rev-vdW-DF2 gives rhombohedral ordered Ge0.5Si2.5C in R3m, #160 (remark: doubtful: it includes the strain energy of another functional's geometry) a formation energy per atom of 0.33 eV atom⁻¹.

HSE06+D3(BJ) predicts that monoclinic Bi2SbAsSe2Te4 in Pm, #6 has a formation energy per atom of -0.21 eV atom⁻¹.

MS1 gives BaNbSbO6 in Cm (remark: doubtful: it includes the strain energy of another functional's geometry) a formation energy per atom of -2.42 eV atom⁻¹.

LDA gives YAsO3 in R3m a formation energy per atom of -2.58 eV atom⁻¹.

r2SCAN-L gives trigonal HfTa3C2N2 in P3m1, #156 (remark: doubtful: it includes the strain energy of another functional's geometry) a formation energy per atom of -0.75 eV atom⁻¹.

PBEsol gives orthorhombic PtPd2Zn in Pmmm, #47 a formation energy per atom of -0.31 eV atom⁻¹.

r2SCAN+SOC predicts that Be3CdSe2Te2 in R3m has a formation energy per atom of -0.60 eV atom⁻¹.

HSE06 gives CdGa2Se2Te2 in C2 a formation energy per atom of -0.61 eV atom⁻¹.

LDA gives trigonal ordered In0.75Al0.25As0.5Sb0.5 in P3m1, #156 a formation energy per atom of -0.16 eV atom⁻¹.

r²SCAN predicts that trigonal CdHgZn4S6 in P3m1, #156 has a formation energy per atom of -0.81 eV atom⁻¹.

HSE06 predicts that Ta10VMo in C2/m has a formation energy per atom of -0.03 eV atom⁻¹.

r²SCAN predicts that cubic TiAg3S4 in P-43m, #215 has a formation energy per atom of -0.58 eV atom⁻¹.

r²SCAN predicts that cubic Sr2RuInO6 in Fm-3m, #225 (remark: not the ground state) has a formation energy per atom of -2.19 eV atom⁻¹.

r2SCAN-L gives Ag3P in Pmmn a formation energy per atom of 0.17 eV atom⁻¹.

rev-vdW-DF2 predicts that Pb3ZnSnTe5 in R3m has a formation energy per atom of -0.40 eV atom⁻¹.

PBEsol gives Ti2TaBi in P4/mmm a formation energy per atom of -0.14 eV atom⁻¹.

PBEsol predicts that hexagonal CoCu2Sn2 in P-6m2, #187 has a formation energy per atom of -0.09 eV atom⁻¹.

RPA@r2SCAN predicts that rhombohedral SrTiF6 in R-3m, #166 has a formation energy per atom of -3.75 eV atom⁻¹.

r²SCAN gives monoclinic ordered SnPbS0.5TeSe0.5 in Pm, #6 (remark: doubtful: it includes the strain energy of another functional's geometry) a formation energy per atom of -0.43 eV atom⁻¹.

PBEsol predicts that trigonal Pt2CuGa2 in P-3m1, #164 has a formation energy per atom of -0.46 eV atom⁻¹.

r²SCAN gives tetragonal Mg2La3Ag in P4/mmm, #123 a formation energy per atom of -0.17 eV atom⁻¹.

RPA@r2SCAN predicts that Nb2Re3 in C2/m has a formation energy per atom of -0.08 eV atom⁻¹.

r²SCAN gives cubic LiHfPtIn in F-43m, #216 a formation energy per atom of -0.84 eV atom⁻¹.

r²SCAN predicts that monoclinic ordered In0.25Ga0.25Al0.5P0.5Sb0.5 in P2, #3 has a formation energy per atom of -0.34 eV atom⁻¹.

PBEsol predicts that tetragonal ordered Mg0.5Zn0.5Cu in P4/mmm, #123 has a formation energy per atom of -0.07 eV atom⁻¹.

r²SCAN predicts that ScZn2Sb in I4/mmm has a formation energy per atom of -0.29 eV atom⁻¹.

r²SCAN predicts that trigonal SnSi5C6 in P31m, #157 has a formation energy per atom of -0.14 eV atom⁻¹.

HSE06 gives trigonal ordered In0.25Al0.75P0.75Sb0.25 in P3m1, #156 a formation energy per atom of -0.46 eV atom⁻¹.

r²SCAN gives cubic ZrCoZnIn in F-43m, #216 a formation energy per atom of -0.19 eV atom⁻¹.

r²SCAN predicts that orthorhombic ordered Mg0.5Zn0.5S0.25Te0.25Se0.5 in Pmm2, #25 has a formation energy per atom of -1.07 eV atom⁻¹.

optPBE-vdW predicts that rhombohedral ordered ZnS0.25Te0.75 in R3m, #160 has a formation energy per atom of -0.53 eV atom⁻¹.

PBEsol predicts that ScCoNi2B2 in Cccm has a formation energy per atom of -0.59 eV atom⁻¹.